Computed values

When the Al-site vacancy at the Al/Rh-terminated surface of the CsCl-type RhAl(211) slab (bulk-truncated surface) is calculated with r2SCAN + transition-state theory with r2SCAN vibrations (remark: this method missed its lab check on pure metals' adatoms; this ideal face wouldn't be stable in equilibrium), the log10 of the surface-defect hopping diffusivity in cm²/s at 300 °C, parallel to [01-1] is -16.4, the log₁₀ δD (surface mass transport, cm³/s, 100 °C, along [01-1], stoichiometric) is -48.1, the log₁₀ δD (surface mass transport, cm³/s, 300 °C, along [01-1], stoichiometric) is -34.5 and the log₁₀ δD (surface mass transport, cm³/s, 400 °C, along [01-1], stoichiometric) is -30.8.
We ran r2SCAN ΔSCF on r2SCAN+rVV10 geometries on a C atom (bonded to 3 C and Ga; one of 3 alike) of gaseous tris(tert-butyl)gallium (Ga(tBu)3) (single molecule in vacuum) (remark: its lab check passed, but lacked some of these elements) and found that its C 1s binding energy (referenced to the vacuum level, calibrated to one measured line) is 289.50 eV, its C 1s binding energy shift relative to C bonded to 4 H in gas-phase CH4 is -1.34 eV, its C 1s CLS in the initial-state approximation, relative to C bonded to 4 H in an isolated CH4 molecule is 0.56 eV and its C 1s BE shift due to final-state effects, referenced to C with 4 bonded H neighbors in CH4 vapor is -1.90 eV.